PBE+D3(BJ) run on Hf2ZrSe6 (space group P-31m) finished: a = 6.447 Å, c-axis length = 6.064 Å, crystal density = 7.015 g cm⁻³, mean NN distance = 2.671 Å, mean interlayer spacing ⟨d⟩ = 6.064 Å